DFT results

Formula & Space group & System & Theory & Remark & Result & experiment \\
\hline
monoclinic NbW3S4Te4 & Pm & W-site Sc (Sc(W)) (next to 1 S), 1 out of 6 & rVV10 & - & DOS within ~0.4 eV of EF 0.562 states/eV per atom & - \\
SrMg2Sn2 & Cmme & - & optB88-vdW & - & DOS within ~0.4 eV of EF 0.193 states/eV per atom & - \\
In3Ga2PSb4 & Imm2 & (100) surface, 8.8 Å film & r2SCAN & - & surface formation energy 0.43 J m-2 & - \\
HfVSe3Te & Cm & sheet, 1 layer & HSE06+D3(BJ) & - & calculated bandgap 0.00 eV & - \\
tetragonal Ba2LaRuS2O4 & I4/mmm & - & HISS & not the ground state & magnetic moment 0.30 μB/atom & - \\
ZnTe & P-3m1 & neutral Te-on-Zn antisite, 36-atom cell & r²SCAN+D3(BJ) & - & max. displacement of host atoms 0.422 Å & - \\
Rb2TeAt6 & I4/m & (101) surface, 6.7 Å film & HSEsol & - & valence band maximum below the vacuum level 6.12 eV & - \\
V4AlC2P & P-6m2 & (11-20) surface, 7.4 Å film & PBEsol & - & workfunction 4.05 eV & - \\
V3Mo & Cmcm & (001) surface, 4.3 Å film & PBEsol & - & calculated bandgap 0.00 eV & - \\
monoclinic La2Cr2C3 & C2/m & - & r²SCAN+rVV10 & - & DOS within ~0.4 eV of EF 0.635 states/eV per atom & - \\
trigonal PbGeTeO6 & P312 & - & r2SCAN & - & mean atomic volume 13.7 Å^3/atom & - \\
tetragonal ordered W1.5Mo1.5Ni & P4mm & neutral W on the Ni site (W(Ni)) (next to 4 Mo and 8 W), 32-atom host supercell & r2SCAN & - & average nearest-neighbor outward relaxation at the defect site 0.072 Å; max. displacement of host atoms 0.082 Å & - \\
tetragonal CsKTl2Se4 & I422 & - & r2SCAN & - & hole effective mass mh* harmonically averaged over directions 0.678 m_0; G_Hill 11.06 GPa; E_VRH 28.05 GPa; alloy formation enthalpy from the I4/mcm parent compounds KTlSe2 and CsTlSe2 13.08 meV/atom; ν_VRH 0.268; longitudinal wave velocity of the polycrystalline aggregate 2.470 km/s & - \\
trigonal cesium nonachlorodibismuthate & P321 & - & PBEsol & - & unit-cell edge length a 7.615 Å; lattice constant c 9.414 Å; ρ 3.989 g/cm3; mean nearest-neighbor separation 2.868 Å; shortest nearest-neighbor distance 2.583 Å & Cs3Bi2Cl9 (Pnma): density = 3.848 g/cm³ (298 K) \\
(001) monoclinic NaRuBi2O6 surface & P2_1/c & d_slab = 4.0 Å & HISS & not the ground state & magnetic moment 0.30 μB/atom & - \\
orthorhombic ScZnCrO4 & Imma & neutral Sc on the Zn site (Sc(Zn)), 28-atom host supercell & r2SCAN & - & average nearest-neighbor outward relaxation at the defect site -0.001 Å; max. displacement of host atoms 0.047 Å & - \\
BaMo6Te8 & R-3 & neutral Te interstitial, 30-atom cell & HSE06 & doubtful: the average over energy may be far from the value at the Fermi level itself, and can even change the other way & DOS within ~0.4 eV of EF 0.229 states/eV per atom & - \\
(100) tetragonal Co2Zn2Ga surface & P4/mbm & d_slab = 5.9 Å & HISS & doubtful & workfunction 4.10 eV & - \\
Y2RuFe3 & P63/mmc & - & r2SCAN & - & DOS within ~0.4 eV of EF 0.796 states/eV per atom; electron spin polarization in an energy window around EF -44.83 %; maximum atom-resolved spin moment 2.771 Bohr magnetons & - \\
(010) orthorhombic CaNiAl surface & Pbcm & d_slab = 15.0 Å & r2SCAN & - & surface formation energy 1.46 J m-2 & - \\
hexagonal CaVB4 & P6/mmm & neutral Ca-site vacancy (v(Ca)), 24-atom host supercell & HSE06 & - & DOS within ~0.4 eV of EF 0.194 states/eV per atom & - \\
monoclinic Zr2Cu2Ga3 & P2_1/m & neutral Zr self-interstitial (Zr(i)), relative to the pure elements, supercell of 28 atoms & SOGGA & doubtful: it includes the strain energy of another functional's geometry & formation energy E_f 2.36 eV & - \\
L12 Ni3Ge & Pm-3m & (311) surface, 4.3 Å film & HSE06 & - & calculated bandgap 0.00 eV & - \\
(11-20) rhombohedral Mg2Cd3S3Se2 surface & R3m & d_slab = 8.3 Å & PBEsol & - & surface formation energy 0.43 J m-2 & - \\